Calculated properties

r2SCAN+D3(BJ) run on ordered Hf0.75Ti0.25Se1.25Te0.75 (P3m1, No. 156), ε_[1-100] = +2.4%, uniaxial finished: volume per atom = 27 A^3/atom
DD-PBE0 run on LaYO3 (R-3) finished: calculated bandgap = 6.2 eV